Q: What does PET-OMat-S (machine-learned potential) give for In3BN3P (P3m1, No. 156)?
A: The atomic volume is 15.2 Å3/atom.

Task: estimate the PBEsol result for barium hexafluoroplumbate (R-3, No. 148).
Answer: electron band mass 0.73 m_e

Q: What does HISS give for BaSr2Cd (I4/mmm, No. 139)?
A: The density of states within about 0.2 eV of the Fermi energy is 0.871 states/eV per atom, the polycrystalline shear modulus in the Voigt-Reuss-Hill approximation is 9.67 GPa, the VRH Young's modulus is 23.67 GPa, the elastic tensor component C11 is 26.84 GPa, the elastic tensor component C12 is 7.39 GPa and the elastic tensor component C13 is 9.53 GPa.

Q: What does PBEsol give for Ti3C2V (P63/mmc, No. 194)?
A: The bulk elastic modulus is 171 GPa.